Computed values

Calculations on the (100) surface plane of Fe₂P (space group No. 62) (11.0 Å slab) with PBEsol yield a mean distance to the nearest neighbour of 2.191 Å, a distance between the film's outermost nuclei of 10.21 Å and a shortest distance between two atoms of 2.105 Å.
With r2SCAN, we obtain for the (101) surface plane of BaCaSb (space group No. 129) (12.9 Å slab) a mean distance to the nearest neighbour of 3.273 Å, a distance between the film's outermost nuclei of 12.29 Å and a shortest distance between two atoms of 3.024 Å.
Calculations on the (110) surface plane of ordered Mg₀.₅Zn₀.₅La (space group No. 225) (10.7 Å slab) with r2SCAN yield a mean distance to the nearest neighbour of 3.216 Å, a distance between the film's outermost nuclei of 8.247 Å and a shortest distance between two atoms of 3.179 Å.
Calculations on the (010) surface plane of Cu₂SnS₃ (space group No. 44) (11.4 Å slab) with r2SCAN yield a mean distance to the nearest neighbour of 2.275 Å, a distance between the film's outermost nuclei of 9.901 Å and a shortest distance between two atoms of 2.226 Å.
With r2SCAN, we obtain for the (101) surface of Zr8Au (space group I4/mmm) (11.6 Å film) a mean distance to the nearest neighbour of 2.940 Å, a distance between the film's outermost nuclei of 10.44 Å and a shortest distance between two atoms of 2.823 Å.
Calculations on the (010) surface plane of Y₆ZnSe₅ (space group No. 12) (18.2 Å slab) with r2SCAN yield a mean distance to the nearest neighbour of 2.821 Å, a distance between the film's outermost nuclei of 16.53 Å and a shortest distance between two atoms of 2.683 Å.
Calculations on the (110) surface of BeCdSe2 (space group Pmc21) (13.5 Å film) with HSE06 yield a mean distance to the nearest neighbour of 2.304 Å, a distance between the film's outermost nuclei of 11.55 Å and a shortest distance between two atoms of 2.114 Å.
Calculations on a film with its surfaces parallel to the (100) planes of MgY₄In₃ (approximately 10 Å thick, {110} in cubic notation, with mercury replacing the outermost indium) with PBEsol yield a mean distance to the nearest neighbour of 3.135 Å, a height between the outermost atoms of 8.232 Å and a distance from a replaced site to the nearest atom of the rest of the film of 3.071 Å.
Calculations on the (110) surface of CsBeCl3 (space group C2/m) (7.0 Å film) with HSE06 yield a mean distance to the nearest neighbour of 2.287 Å, a distance between the film's outermost nuclei of 5.397 Å and a shortest distance between two atoms of 1.950 Å.
With r2SCAN, we obtain for the (110) surface plane of HfTiMoCo (space group No. 216) (6.6 Å slab) a mean distance to the nearest neighbour of 2.623 Å, a distance between the film's outermost nuclei of 4.522 Å and a shortest distance between two atoms of 2.520 Å.
Calculations on the (100) surface plane of Fe₃Ni₄Ga (space group No. 139) (8.8 Å slab) with PBEsol yield a mean distance to the nearest neighbour of 2.445 Å, a distance between the film's outermost nuclei of 7.319 Å and a shortest distance between two atoms of 2.395 Å.
With r2SCAN, we obtain for the (112̄0) surface plane of InGeTe₂ (space group No. 166) (8.5 Å slab) a mean distance to the nearest neighbour of 2.829 Å, a distance between the film's outermost nuclei of 6.882 Å and a shortest distance between two atoms of 2.749 Å.
With r2SCAN+D3(BJ), we obtain for a two-dimensional crystal of Nb₅Se₂ (space group No. 139) (1-layer-thick film) a mean distance to the nearest neighbour of 2.744 Å, a height between the outermost atoms of 8.943 Å and a lattice constant a of 3.348 Å.
Calculations on the (101̄1) surface plane of Li₂UN₂ (space group No. 164) (10.5 Å slab) with PBEsol yield a mean distance to the nearest neighbour of 2.147 Å, a distance between the film's outermost nuclei of 9.447 Å and a shortest distance between two atoms of 2.073 Å.
Calculations on the (100) surface plane of Ag₉Cu (space group No. 12) (9.9 Å slab) with r2SCAN yield a mean distance to the nearest neighbour of 2.811 Å, a distance between the film's outermost nuclei of 7.837 Å and a shortest distance between two atoms of 2.763 Å.
With PBEsol, we obtain for the (010) surface plane of NaSO₂Br (space group No. 11) (8.2 Å slab) a mean distance to the nearest neighbour of 1.896 Å, a distance between the film's outermost nuclei of 7.977 Å and a shortest distance between two atoms of 1.470 Å.
Calculations on the (110) surface plane of Zr₂Ni₂GaSb (space group No. 122) (6.3 Å slab) with r2SCAN yield a mean distance to the nearest neighbour of 2.497 Å, a distance between the film's outermost nuclei of 4.631 Å and a shortest distance between two atoms of 2.453 Å.
With r2SCAN+D3(BJ), we obtain for a two-dimensional crystal of Zr₂VS₄Te₂ (space group No. 8) (1-layer-thick film) a mean distance to the nearest neighbour of 2.553 Å, a height between the outermost atoms of 3.945 Å, a lattice constant a of 3.576 Å and a lattice constant b of 19.24 Å.
Calculations on the (100) surface of BaCoTe2O8 (space group C2/m) (8.5 Å film) with HSE06 yield a mean distance to the nearest neighbour of 1.852 Å, a distance between the film's outermost nuclei of 7.523 Å and a shortest distance between two atoms of 1.579 Å.
Calculations on the (010) surface plane of ordered GaP₀.₅Sb₀.₅ (space group No. 8) (6.1 Å slab) with HSE06 yield a mean distance to the nearest neighbour of 2.425 Å, a distance between the film's outermost nuclei of 4.822 Å and a shortest distance between two atoms of 2.320 Å.
With r2SCAN, we obtain for the (100) surface of Pd4AuSn (space group C2/m) (12.5 Å film) a mean distance to the nearest neighbour of 2.741 Å, a distance between the film's outermost nuclei of 10.98 Å and a shortest distance between two atoms of 2.702 Å.
With r2SCAN+D3(BJ), we obtain for a two-dimensional crystal of Sc₂Bi₂Sb₂Te₉ (space group No. 8) (2-layer-thick film) a mean distance to the nearest neighbour of 2.936 Å, a height between the outermost atoms of 18.10 Å and a mean spacing of the layers of 10.50 Å.
With r2SCAN, we obtain for the (101) surface of Mg5Ni (space group P4/mmm) (9.0 Å film) a mean distance to the nearest neighbour of 2.738 Å, a distance between the film's outermost nuclei of 9.079 Å and a shortest distance between two atoms of 2.456 Å.
With PBEsol, we obtain for the (001) surface plane of YbVO₃ (space group No. 62) (10.3 Å slab) a mean distance to the nearest neighbour of 1.950 Å, a distance between the film's outermost nuclei of 9.564 Å and a shortest distance between two atoms of 1.749 Å.
With r2SCAN, we obtain for the (10-10) surface of Ta2RuFe3 (space group P63/mmc) (12.4 Å film) a mean distance to the nearest neighbour of 2.521 Å, a distance between the film's outermost nuclei of 11.46 Å and a shortest distance between two atoms of 2.279 Å.
Calculations on the (110) surface of CaBi2O4 (space group Fdd2) (8.2 Å film) with PBEsol yield a mean distance to the nearest neighbour of 2.108 Å, a distance between the film's outermost nuclei of 8.287 Å and a shortest distance between two atoms of 1.979 Å.
Calculations on the (112̄0) surface plane of NaIrS₂ (space group No. 164) (3.6 Å slab) with r2SCAN yield a mean distance to the nearest neighbour of 2.414 Å, a distance between the film's outermost nuclei of 2.404 Å and a shortest distance between two atoms of 2.280 Å.
With PBEsol, we obtain for the (010) surface plane of AgTlS (space group No. 62) (8.7 Å slab) a mean distance to the nearest neighbour of 2.585 Å, a distance between the film's outermost nuclei of 6.815 Å and a shortest distance between two atoms of 2.333 Å.
Calculations on a (110) film of Sr2CaMg3 (about 9 Å thick (on the ordered crystal's own axes), with Y for the outermost Ca) with PBEsol yield a mean distance to the nearest neighbour of 3.383 Å, a height between the outermost atoms of 5.934 Å and a distance from a replaced site to the nearest atom of the rest of the film of 3.205 Å.
With r2SCAN, we obtain for the (110) surface plane of NiAu₄ (space group No. 87) (4.5 Å slab) a mean distance to the nearest neighbour of 2.644 Å, a distance between the film's outermost nuclei of 3.156 Å and a shortest distance between two atoms of 2.601 Å.
Calculations on the (100) surface plane of CaZn₂GaAl (space group No. 119) (4.1 Å slab) with r2SCAN yield a mean distance to the nearest neighbour of 2.601 Å, a distance between the film's outermost nuclei of 2.453 Å and a shortest distance between two atoms of 2.443 Å.
With r2SCAN+D3(BJ), we obtain for a sheet of V2MoTe6 (space group C2/m) (2 layers) a mean distance to the nearest neighbour of 2.623 Å, a height between the outermost atoms of 10.74 Å and a mean spacing of the layers of 6.899 Å.